{"compound": "TaWN2", "space_group": "Cmc21", "method": "r²SCAN", "formation enthalpy [eV/atom]": -0.76}